Calculated properties

| Formula | Theory | Remark | Thermochemical threshold energy at 0 K [eV] |
|---|---|---|---|
| formation of the ReO₂Cl⁺/Cl⁻ ion pair in electron collisions with free ReO₂Cl₂ molecules | PBE0-D3(BJ)//ωB97X-D3(BJ) | not checked against measurements | 9.53 |
| gas-phase electron-impact dissociative ionization S(O)H + e⁻ → H⁺ + SO + 2e⁻ | B2GP-PLYP-D3(BJ)//ωB97X-D3(BJ) | not checked against measurements | 15.91 |
| SnCl₄⁻ formation from gaseous SnCl₄(OH₂) by electron-induced dipolar dissociation with loss of H₂O⁺ | PBE0-D3(BJ)//ωB97X-D3(BJ) | not checked against measurements | 10.16 |
| electron ionization of gaseous IrH(PF₃)₂ with neutral loss of IrH(PF₃) to leave PF₃⁺ and 2 free electrons | r2SCAN-D4//ωB97X-D3(BJ) | not checked against measurements | 13.17 |
| gas-phase dissociative electron attachment e⁻ + Ga(OiPr) → Ga + OiPr⁻ | B2GP-PLYP-D3(BJ)//ωB97X-D3(BJ) | not checked against measurements | 2.48 |
| reaction LaCl₂(SH)(g) + e⁻ → LaCl₂⁺(g) + SH(g) + 2e⁻ | PBE0-D3(BJ)//ωB97X-D3(BJ) | not checked against measurements | 9.87 |
| dissociative electron capture by gaseous GaBr₃(CO) to form the GaBr₃⁻ anion and neutral CO | B2GP-PLYP-D3(BJ)//ωB97X-D3(BJ) | not checked against measurements | -1.68 |
| gas-phase electron-impact dissociative ionization ZrOF + e⁻ → F⁺ + ZrO + 2e⁻ | r2SCAN-D4//ωB97X-D3(BJ) | not checked against measurements; a ground state's spin is unsure | 23.93 |